Calculations on a Zn atom (neighbours O at 1.97, 2.04, 2.08 and 2.16 Å; nearest metal Ga at 3.15 Å; 3.43 Å from the defect) at interstitial H (charge +1; as a hydroxyl; nearest metals Ga at 2.4 Å, In at 2.7 Å, In at 2.7 Å, Ga at 3.0 Å and Zn at 3.3 Å) in amorphous 1:3:2 indium-gallium-zinc oxide with r²SCAN ΔSCF (remark: not checked against measurements; a learned potential made the glass; without the cell's charged background, about 0.2 eV higher per unit of positive charge) yield a core-electron binding energy shift ΔCEBE of Zn 2p from the Zn mean in the defect-free film of 0.51 eV.